DFT results

Task: estimate the harmonic transition-state theory on rev-vdW-DF2 result for the reaction Ru(C6H6)(chd)* → Ru(C6H6)* + chd* on Ru(10-15) precovered with 11.8 H per nm² (1.69 nm² cell, chd: 1,3-cyclohexadiene) (remark: this method missed its lab check on clean surfaces' barriers; DFT didn't follow the whole path; may be too fast, as any rise to the separated fragments isn't counted).
Answer: log10 of the reaction probability per collision from the gas (300 °C, if the layer doesn't block it) 0.0

Q: What does harmonic transition-state theory on optB88-vdW//rev-vdW-DF2 give for the reaction SiH4* → SiH3* + H* on Mo(321) precovered with 5.4 Si per nm² (1.11 nm² cell) (remark: the same calculation in rev-vdW-DF2 missed its lab check on clean surfaces' barriers)?
A: The log10 of the reaction probability per collision from the gas (300 °C) is 0.0.

Task: estimate the harmonic transition-state theory on r2SCAN+rVV10//rev-vdW-DF2 result for N$_{2}$H$_{4}$(ad) → NH$_{2}$NH(ad) + H(ad) on Cp/Ir(211) (Cp precoverage 1.6 × 10¹⁴ cm⁻²) (cell cross-section 1.82 nm^2) (remark: the same calculation in rev-vdW-DF2 missed its lab check on clean surfaces' barriers; any barrier to entering the layer is left out).
Answer: log10 of the reaction probability per collision from the gas (300 °C, if the layer doesn't block it) 0.0

Q: What does harmonic transition-state theory on RPBE//rev-vdW-DF2 give for the reaction Rh(EtCp)(cod)* → Rh(cyclo[CH2CH2CHCHCH2CHCHCH])(EtCp)* + H* on Rh(211) precovered with 7.9 NH per nm² (1.78 nm² cell, cod: 1,5-cyclooctadiene) (remark: any barrier to entering the layer is left out; may be too fast, as any rise to the separated fragments isn't counted)?
A: The log10 of the reaction probability per collision from the gas (300 °C, if the layer doesn't block it) is -22.8.